Simulation summary

With HSE06-D3(BJ)//r2SCAN+rVV10, we obtain for the reaction Ga* + 3 F* + Zn(C2H5)2(g) → Ga vacancy + GaF2(C2H5)(g) + ZnF(C2H5)(g) at a top Ga atom (originally bonded to 3 F and 2 O) on F-terminated β-Ga<sub>2</sub>O<sub>3</sub>(010) (11.6 F/nm²) (1.37 nm² supercell) (remark: r2SCAN+rVV10 missed its lab check on which materials etch; the surface is metastable, as it has a lower form) an overall reaction energy per atom removed of 3.64 eV.

With r2SCAN, we obtain for an O atom (bonded to 1 In, 1 Ga and 2 Zn; 3.82 Å from the defect) at interstitial H (charge +1; as a hydroxyl; nearest metals Zn at 2.4 Å, Zn at 2.5 Å, Zn at 2.6 Å, In at 2.8 Å and In at 3.6 Å) in amorphous In-Ga-Zn-O (In:Ga:Zn = 4:2:3) (remark: not checked against measurements; a learned potential made the glass; includes a lasting rearrangement of the glass; without the cell's charged background, about 0.2 eV higher per unit of positive charge; with the core hole its sign may differ) an initial-state O 1s binding-energy shift (relative to its element's mean in the defect-free film) of 0.06 eV and an initial-state O 1s binding-energy shift (relative to the same atom without the defect) of -0.10 eV.

Calculations on the band of the Si-P stretch of PH2 bonded to Si (mixed with the skeletal bend at Si bonded to C, P and two Si; skeletal bend at CH bonded to three Si; one mode per cell) at the reacting site after the step PH3(g) → PH2* + H* (at the two atoms of one dimer (bare Si and bare C)) on bare Si(001)-2×1 (2.4 nm² surface cell) with PBEsol (remark: not checked against measurements; the product may have lower forms; less sure, as it couples to atoms that were held) yield an infrared intensity (per cell, field normal to the surface) of 4.7 km/mol.

With r2SCAN+rVV10, we obtain for vacancy-compensated Hf-doped Al<sub>0.75</sub>Sc<sub>0.25</sub>N in the layered hexagonal phase, kept flat, with 12.5% Hf and 4.17% vacancies per cation site (stress-free, Al<sub>28</sub>Sc<sub>12</sub>Hf<sub>6</sub>N<sub>48</sub> SQS supercell, one configuration) an effective coordination number of Al of 4.3, a mean bond length of Al of 1.964 Å, an effective coordination number of Hf of 4.7, a mean bond length of Hf of 2.086 Å, an effective coordination number of Sc of 4.7 and a mean bond length of Sc of 2.112 Å.

With optB88-vdW//rev-vdW-DF2, we obtain for the reaction Ta((CH3)3CN)(N(CH3)2)(NH)* → Ta((CH3)3CN)(N(CH3)2)* + NH* on N-terminated ε-TaN(10-11) (remark: this method puts whole depositions too far uphill) a reaction energy (each species adsorbed separately) of 0.09 eV.

Calculations on polar orthorhombic (Pca21) HfO2 with Cd on 3.12% of the cation sites and compensating vacancies on 1.56% of the O sites (stress-free, one quasi-random Hf31CdO63 cell, single domain, axis 1 the long one and 3 along the polarization as counted from fluorite) with HSE06 (remark: not checked against measurements) yield an elastic constant C11 of 367 GPa, an elastic constant C22 of 403 GPa, an elastic constant C33 of 404 GPa, an elastic constant C23 of 131 GPa, an elastic constant C13 of 109 GPa and an elastic constant C12 of 141 GPa.

Calculations on an O atom (bonded to 4 Zn; 2.98 Å from the defect) at an O vacancy (charge +2; the missing O was bonded to 2 In and 2 Zn; nearest metals Zn at 2.3 Å, In at 2.5 Å, In at 2.7 Å, Zn at 3.1 Å and Zn at 3.2 Å) in non-crystalline In-Zn oxide of metal composition In:Zn = 1:1 with r2SCAN (remark: not checked against measurements; a learned potential made the glass; without the cell's charged background, about 0.2 eV higher per unit of positive charge; with the core hole its sign may differ) yield an initial-state O 1s binding-energy shift (relative to its element's mean in the defect-free film) of 0.66 eV and an initial-state O 1s binding-energy shift (relative to the same atom without the defect) of 0.27 eV.

With RPBE on r2SCAN+rVV10 geometries, we obtain for one Rh atom on free-standing graphene with a divacancy whose 4 rim atoms each carry one H (remark: not checked against measurements; leaving the opening costs more) a barrier to pass through the sheet from its deepest site of 0.86 eV.